{"formula": "amorphous InGaZnO4", "case": "O atom (bonded to 2 In, 1 Ga and 1 Zn; 2.06 Å from the defect) at an O vacancy holding one H (charge -1; as H on metal; the missing O was bonded to 2 In, 1 Ga and 1 Zn; nearest metals In at 1.6 Å, In at 2.0 Å, Zn at 2.2 Å, Ga at 3.3 Å and Ga at 3.4 Å)", "xc": "r²SCAN", "remark": "such values missed their lab check; a learned potential made the glass; metals trap two of the electrons, and in HSE06 such forms are almost never as stable as charge +1", "quadrupole coupling C_Q of ¹⁷O [MHz]": 1.85, "field-gradient asymmetry η": 0.40}
{"formula": "Mo_Si in WSi2(112) (tetragonal phase, Si termination, depth 4.4 Å)", "xc": "RPBE on rescaled rev-vdW-DF2 geometries", "remark": "the same calculation in rev-vdW-DF2 missed its lab check on pure metals", "substitution energy (Mo taken from solid Mo, Si returned to solid Si) [eV]": 2.00}
{"formula": "bare TiN(100)", "case": "reaction Ru(EtCp)2 → C14H17Ru* + H* (by C-H scission, on the surface's metal atoms; Ru(EtCp)2 = bis(ethylcyclopentadienyl)ruthenium) at a full inhibitor layer of N,N-dimethylaniline (bound by PhNMe2 → C8H10N* + ½ H2; 2.2 per nm²), 1.78 nm² cell", "xc": "rev-vdW-DF2//r2SCAN+rVV10", "remark": "not checked against measurements; a higher saddle may lie on the way", "transition-state energy (relative to the separated reactants) [eV]": 2.60, "shift of the transition-state energy by the inhibitor (inhibited less uninhibited surface, each at its best site) [eV]": 2.12}
{"formula": "ordinary-density a-SiO2 constructed with a bond-switching algorithm", "case": "one CO2 molecule, passing through one cell's bottleneck ring (8 Si, 8 O), centered 2.42 Å from the nearest glass atom before insertion, nearest contact O···O = 2.63 Å", "xc": "r2SCAN+rVV10", "remark": "not checked against measurements; the glass is a bond-switching model", "barrier to permeation (highest point of the easiest path through the glass, relative to the free gas) [eV]": 0.06, "barrier to diffusion (highest point of the easiest path through the glass, relative to the lowest site) [eV]": 0.61, "zero-point correction to the barrier to permeation [eV]": 0.04}
{"formula": "second transition state in the aqueous cleavage of the Si-O bond of SiF-O at a corner of the cage Si4O6, whose other corners bear H (a cluster model of SiO2) by HF2⁻", "case": "3 further explicit waters, etchant at 1 mol/L, associative path; at this point: Si-F forms and H transfer", "xc": "ωB97M-V/SMD//B3LYP-D4", "Si-O Wiberg bond order (bond to the leaving group)": 0.54, "intrinsic atomic orbital charge on the central Si [e]": 1.94, "intrinsic atomic orbital charge on the leaving O [e]": -1.01, "Si-F Wiberg bond order (forming bond)": 0.06}
{"formula": "YNiB4", "sg": "I4/mmm, No. 139", "case": "after r2SCAN structural relaxation", "xc": "LAK + Boltzmann transport with a constant mean free path", "remark": "the same calculation in r2SCAN missed its lab check; a component's sign depends on the scattering that is assumed", "ordinary weak-field Hall coefficient at 295 K (negative if electron-like) (field along a) [×10⁻¹⁰ m³/C]": -1.66, "ordinary weak-field Hall coefficient at 295 K (negative if electron-like) (field along c) [×10⁻¹⁰ m³/C]": -10.1, "ordinary weak-field Hall coefficient at 295 K (negative if electron-like) (averaged over directions) [×10⁻¹⁰ m³/C]": -4.48}
{"formula": "isolated slab with 16 metal-atom layers built from bulk P21/c HfO2 in the (011) orientation", "case": "zero adsorbate coverage", "xc": "r2SCAN+rVV10", "remark": "not checked against measurements", "spacing between cation layers 1 and 2 (counted from the surface, mean of both faces) [Å]": 1.255, "spacing between cation layers 2 and 3 (counted from the surface, mean of both faces) [Å]": 2.269, "spacing between cation layers 3 and 4 (counted from the surface, mean of both faces) [Å]": 1.481, "spacing between cation layers 4 and 5 (counted from the surface, mean of both faces) [Å]": 2.158, "spacing between cation layers 5 and 6 (counted from the surface, mean of both faces) [Å]": 1.514, "spacing between cation layers 6 and 7 (counted from the surface, mean of both faces) [Å]": 2.142}
{"formula": "tetragonal P4mm PbTiO3(001) ferroelectric capacitor with Pd(001) electrodes under short-circuit boundary conditions", "case": "16 cation planes thick, ending in TiO2 below and PbO above, fcc Pd strained to fit the film, abrupt single-domain model, polarized away from the top interface, planes counted from the interface that the polarization points away from", "xc": "r2SCAN+rVV10", "remark": "not checked against measurements", "density of states at the Fermi level in cation plane 1 [per eV per cation]": 0.19, "density of states at the Fermi level in cation plane 2 [per eV per cation]": 0.063, "density of states at the Fermi level in cation plane 3 [per eV per cation]": 0.015, "density of states at the Fermi level in cation plane 4 [per eV per cation]": 0.0054, "density of states at the Fermi level in cation plane 5 [per eV per cation]": 0.00064, "density of states at the Fermi level in cation plane 6 [per eV per cation]": 0.00032}
{"formula": "Yb-doped polar orthorhombic Hf0.5Zr0.5O2 (Pca2₁) with Yb on 12.5% of cation sites and charge-compensating vacancies on 3.12% of O sites", "case": "cell and ions relaxed to zero stress, single Hf14Zr14Yb4O62 SQS cell, single-domain state, 1 along the long axis, 3 along P measured from the fluorite phase", "xc": "r²SCAN", "remark": "not checked against measurements", "piezoelectric constant e31 [C/m²]": -0.14, "piezoelectric constant e32 [C/m²]": -1.06, "piezoelectric constant e15 [C/m²]": 0.17, "piezoelectric constant e24 [C/m²]": 0.72}
{"formula": "the aqueous half-reaction [WO4]²⁻ + 2 H2O + H⁺ + e⁻ ⇌ [WO(OH)5]²⁻", "xc": "ωB97M-V/SMD//B3LYP-D4 with no outer waters", "remark": "this method missed its lab check; the method's mean absolute error on like measurements is 0.49 V", "standard reduction potential vs SHE [V]": -1.07}
{"formula": "non-polar orthorhombic (Pbcn) HfO2 with In on 3.12% of the cation sites and Nb on 3.12% of the cation sites", "case": "stress-free, one quasi-random Hf30InNbO64 cell", "xc": "r2SCAN+rVV10", "effective coordination number of In": 5.9, "mean bond length of In [Å]": 2.150, "effective coordination number of Hf": 5.8, "mean bond length of Hf [Å]": 2.080, "effective coordination number of Nb": 5.7, "mean bond length of Nb [Å]": 1.986}
{"formula": "ZrO2 in the polar orthorhombic Pca2_1 phase", "case": "in-plane lattice fixed to the polar phase's (001) plane at -1% biaxial strain, most stable orientation of this phase", "xc": "LDA", "remark": "not checked against measurements", "shortest edge of the pseudocubic cell [Å]": 4.966, "middle edge of the pseudocubic cell [Å]": 5.067, "longest edge of the pseudocubic cell [Å]": 5.161}
{"formula": "amorphous phase of In-Ga-Zn-O with 3:1:1 cation stoichiometry", "case": "O atom (bonded to 2 In and 2 Zn; 2.68 Å from the defect) at an O vacancy holding two H (charge +2; as one H on metal and a hydroxyl; the missing O was bonded to 1 In and 3 Zn; nearest metals In at 2.0 Å, Zn at 2.1 Å, Zn at 2.3 Å, Zn at 2.8 Å and Zn at 3.1 Å)", "xc": "r²SCAN", "remark": "not checked against measurements; a learned potential made the glass; without the cell's charged background, about 0.2 eV higher per unit of positive charge; with the core hole its sign may differ", "initial-state O 1s binding-energy shift (relative to its element's mean in the defect-free film) [eV]": 0.25, "initial-state O 1s binding-energy shift (relative to the same atom without the defect) [eV]": 0.45}
{"formula": "isolated system of one neutral chromium atom and one neutral copper atom", "case": "lowest electronic state found, interaction energy divided by the bare nuclear Coulomb repulsion", "xc": "scalar-relativistic r2SCAN", "remark": "not checked against measurements", "screening function (1.2 Å apart)": 0.00345, "screening function (1.3 Å apart)": 0.00230, "screening function (1.4 Å apart)": 0.00152, "screening function (1.5 Å apart)": 0.000973, "screening function (1.6 Å apart)": 0.000579, "screening function (1.8 Å apart)": 8.13e-05}
{"formula": "gaseous ZnMeBr", "case": "name: bromo(methyl)zinc", "xc": "PBE0-D3(BJ)//ωB97X-D3(BJ)", "remark": "not checked against measurements", "adiabatic ionization energy [eV]": 10.02, "adiabatic electron affinity [eV]": 0.30, "anion vertical detachment energy [eV]": 1.34}
{"formula": "SiCl3I(ads) → SiCl2I(ads) + Cl(ads) on TiSi(210) (Si termination, b < c < a setting)", "xc": "optB88-vdW//rev-vdW-DF2", "remark": "not checked against measurements", "reaction energy (each species adsorbed separately) [eV]": -1.79}
{"formula": "CH3C(C)OH adsorbed on Ir(211)", "xc": "r2SCAN+rVV10//rev-vdW-DF2", "remark": "the same calculation in rev-vdW-DF2 missed its lab check", "formation energy (against CH4(g), H2O(g) and H2(g)) [eV]": 2.33}
{"formula": "an O vacancy with added H near the interface of orthorhombic Hf0.5Zr0.5O2(100) on amorphous SiO2", "case": "0.7 Å into the orthorhombic Hf0.5Zr0.5O2 from interface 1", "xc": "r²SCAN", "remark": "one site in one model; the passivant doesn't stay bonded at the defect; includes a wider rearrangement of the stack; its depth differs with its charge; not checked against measurements", "binding energy (positive if bound) relative to interstitial H 6.2 Å into the orthorhombic Hf0.5Zr0.5O2 (Fermi level at the VBM of orthorhombic Hf0.5Zr0.5O2) [eV]": 1.16, "binding energy (positive if bound) relative to interstitial H 6.2 Å into the orthorhombic Hf0.5Zr0.5O2 (Fermi level at mid-gap of orthorhombic Hf0.5Zr0.5O2) [eV]": 1.16}
{"formula": "perovskite SrTiO3 with 1 Bi for Sr and 1 Na for Sr in 4 formula units", "case": "lowest arrangement found, stress-free, space group Pm, pseudocubic axes a ≤ b ≤ c", "xc": "LDA", "remark": "the same calculation in PBEsol on the r2SCAN+rVV10 structure missed its lab check", "optical permittivity along a": 6.36, "optical permittivity along b": 6.44, "optical permittivity along c": 6.20}
{"formula": "Si", "sg": "P63/mmc", "case": "I2 stacking fault on (0001)", "xc": "PBEsol on r2SCAN geometries", "fault energy [mJ/m²]": -60.6}
{"formula": "gaseous Sn(iPr)", "case": "name: isopropyltin", "xc": "binary-encounter-Bethe (BEB) theory on Hartree-Fock orbitals with an ωB97M-V threshold", "remark": "not checked against measurements", "total electron-impact ionization cross section at 8 eV [Å²]": 0.492, "total electron-impact ionization cross section at 10 eV [Å²]": 1.53, "total electron-impact ionization cross section at 12 eV [Å²]": 2.50, "total electron-impact ionization cross section at 15 eV [Å²]": 4.00, "total electron-impact ionization cross section at 20 eV [Å²]": 6.91, "total electron-impact ionization cross section at 30 eV [Å²]": 10.6}
{"formula": "Hf0.5Zr0.5O2 in the polar orthorhombic Pca2_1 structure with Al replacing 12.5% and Ce replacing 6.25% of the cations, charge-balanced by vacancies on 3.12% of the O sites", "case": "cell and ions relaxed to zero stress, single Hf13Zr13Al4Ce2O62 SQS cell", "xc": "r2SCAN+rVV10", "remark": "not checked against measurements", "mean optical permittivity": 4.83}
{"formula": "clean RuAl(110) slab", "case": "intact adsorbed NbCl5, at a coverage of 1.00/nm²", "xc": "r2SCAN on r2SCAN+rVV10 geometries", "remark": "at best metastable, as a reacted form is lower", "work function with the adsorbate [eV]": 5.68}
{"formula": "CH3NC(CH3)NCH2 adsorbed on the Al/Co-terminated CoAl(110) surface", "xc": "detailed balance with unit sticking on r2SCAN+rVV10//rev-vdW-DF2", "remark": "the same calculation in rev-vdW-DF2 missed its lab check on binding energies; the slab's lower magnetic state isn't used", "log10 of the desorption rate constant in s⁻¹ (200 °C)": -14.8, "log10 of the desorption rate constant in s⁻¹ (300 °C)": -8.6, "log10 of the desorption rate constant in s⁻¹ (400 °C)": -4.3}